{"formula": "BiCuF6", "sg": "C2/m, #12", "xc": "HSE06", "theoretical smallest direct gap [eV]": 3.04, "theoretical band-gap energy (incl. SOC) [eV]": 2.93}
{"formula": "ZnAu2F12", "sg": "C2/c, #15", "xc": "HSE06", "theoretical smallest direct gap [eV]": 4.01, "theoretical band-gap energy (incl. SOC) [eV]": 4.01, "theoretical direct band gap with SOC [eV]": 4.01}
{"formula": "CsRbCo2Cl8", "sg": "P-1", "xc": "r2SCAN+U+rVV10", "theoretical smallest direct gap [eV]": 1.52}
{"formula": "C9H14Cl2OTi", "sg": "P2_1, #4", "xc": "r2SCAN+rVV10", "theoretical smallest direct gap [eV]": 2.77}
{"formula": "SrMgGe2O6", "sg": "C2/c", "xc": "r2SCAN", "theoretical smallest direct gap [eV]": 4.05}
{"formula": "BiInS", "sg": "C2/m", "xc": "HSE06", "theoretical smallest direct gap [eV]": 0.96, "theoretical band-gap energy (incl. SOC) [eV]": 0.40, "theoretical direct band gap with SOC [eV]": 0.40}
{"formula": "Ag9Si2O8(NO3)", "sg": "P1, #1", "xc": "r2SCAN", "theoretical smallest direct gap [eV]": 0.68}
{"formula": "BiIn2GaS6", "sg": "C2/c, #15", "xc": "HSE06", "theoretical smallest direct gap [eV]": 2.31, "theoretical band-gap energy (incl. SOC) [eV]": 1.89, "theoretical direct band gap with SOC [eV]": 2.00}
{"formula": "Sr4GeN4", "sg": "P2_1/c, #14", "xc": "HSE06", "theoretical smallest direct gap [eV]": 1.84, "theoretical band-gap energy (incl. SOC) [eV]": 1.82}
{"formula": "C26H32N6NiO8", "sg": "P-1, #2", "xc": "HSE06", "theoretical smallest direct gap [eV]": 3.60}
{"formula": "CsNa2VO4", "sg": "I-42m, #121", "xc": "r2SCAN", "theoretical smallest direct gap [eV]": 4.16}
{"formula": "Fr3RhH6", "sg": "Fm-3m", "xc": "HSE06", "theoretical smallest direct gap [eV]": 4.23, "theoretical band-gap energy (incl. SOC) [eV]": 4.14, "theoretical direct band gap with SOC [eV]": 4.14}